Simulation summary

At the PBEsol level, Sc3In2AlN6 (P3m1, no. 156) (under biaxial strain of +0.75% in the (0001) plane) shows an out-of-plane strain ε_⊥ for the (0001) orientation of -0.355 %.
At the PBE+D3(BJ) level, TlInS3 (R3m, no. 160) (under biaxial strain of -1% in the (0001) plane) shows an out-of-plane strain ε_⊥ for the (0001) orientation of 1.083 %.
At the PBEsol level, Pb3Se2Te (P-3m1) (+1.5% biaxial strain in the (0001) plane) shows an out-of-plane strain ε_⊥ for the (0001) orientation of -1.648 %.
According to PBEsol, SrPtSb (P-6m2, no. 187) (under biaxial strain of +1.5% in the (0001) plane) has an out-of-plane strain ε_⊥ for the (0001) orientation of -2.119 %.
At the PBE+D3(BJ) level, WMoSe3Te (P3m1, no. 156) (under biaxial strain of +1% in the (0001) plane) shows an out-of-plane strain ε_⊥ for the (0001) orientation of -0.399 %.
At the r²SCAN level, CaIn2 (P6_3/mmc, no. 194) (under biaxial strain of +2.4% in the (0001) plane) shows an out-of-plane strain ε_⊥ for the (0001) orientation of -1.103 %.
At the PBE+D3(BJ) level, W2Mo2S3Se5 (P3m1, no. 156) (under biaxial strain of -1.5% in the (0001) plane) shows an out-of-plane strain ε_⊥ for the (0001) orientation of 0.559 %.
According to PBE+D3(BJ), TiWS3Se (P3m1, no. 156) (under biaxial strain of +1.5% in the (0001) plane) has an out-of-plane strain ε_⊥ for the (0001) orientation of -0.549 %.
At the PBE+D3(BJ) level, PbSnAs2 (R3m) (-0.8% biaxial strain in the (0001) plane) shows an out-of-plane strain ε_⊥ for the (0001) orientation of 0.433 %.
At the PBE level, Hf2TiC3 (P-3m1, no. 164) (under biaxial strain of -0.75% in the (0001) plane) shows an out-of-plane strain ε_⊥ for the (0001) orientation of 0.406 %.
According to PBEsol, HfTa4C5 (tetratantalum hafnium pentacarbide) (R-3m, no. 166) (under biaxial strain of -0.5% in the (0001) plane) has an out-of-plane strain ε_⊥ for the (0001) orientation of 0.356 %.
At the PBE+D3(BJ) level, BiVC2 (P6_3mc, no. 186) (under biaxial strain of +2.4% in the (0001) plane) shows an out-of-plane strain ε_⊥ for the (0001) orientation of -2.996 %.
At the PBE level, alpha-gallium(III) phosphate (under biaxial strain of +1.2% in the (0001) plane) shows an out-of-plane strain ε_⊥ for the (0001) orientation of -0.607 %.
At the PBE level, Be2YN2Cl (P-6m2) (+0.8% biaxial strain in the (0001) plane) shows an out-of-plane strain ε_⊥ for the (0001) orientation of -0.079 %.
According to rev-vdW-DF2, GeGa2Te4 (R-3m, no. 166) (under biaxial strain of +0.8% in the (0001) plane) has an out-of-plane strain ε_⊥ for the (0001) orientation of -0.952 %.
According to PBE, GeSi5 (P3m1, no. 156) (under biaxial strain of -1% in the (0001) plane) has an out-of-plane strain ε_⊥ for the (0001) orientation of 0.316 %.
According to PBEsol, CaMn4O8 (R-3m, no. 166) (under biaxial strain of +1% in the (0001) plane) has an out-of-plane strain ε_⊥ for the (0001) orientation of -0.691 %.
At the PBE level, ordered Mg0.5Zn0.5O (R3m, no. 160) (under biaxial strain of -4.5% in the (0001) plane) shows an out-of-plane strain ε_⊥ for the (0001) orientation of 3.166 %.
At the PBEsol level, Al2O3 (aluminum(III) oxide) (R-3, no. 148) (under biaxial strain of -0.8% in the (0001) plane) shows an out-of-plane strain ε_⊥ for the (0001) orientation of 0.375 %.
According to PBEsol, Ba2Mn2Sb2O (P63/mmc) (+1% biaxial strain in the (0001) plane) has an out-of-plane strain ε_⊥ for the (0001) orientation of -0.828 %.
At the PBEsol level, ordered Si0.5Ge0.5 (P-3m1, no. 164) (under biaxial strain of -2.4% in the (0001) plane) shows an out-of-plane strain ε_⊥ for the (0001) orientation of 0.894 %.
At the PBE+D3(BJ) level, SnSSe (P-3m1, no. 164) (under biaxial strain of -0.8% in the (0001) plane) shows an out-of-plane strain ε_⊥ for the (0001) orientation of 0.786 %.
At the PBE level, ordered Hg0.25Zn0.75S (P3m1, no. 156) (under biaxial strain of +1.5% in the (0001) plane) shows an out-of-plane strain ε_⊥ for the (0001) orientation of -0.940 %.
According to r²SCAN+D3(BJ), WMoSe2Te2 (P-6m2) (+0.75% biaxial strain in the (0001) plane) has an out-of-plane strain ε_⊥ for the (0001) orientation of -0.339 %.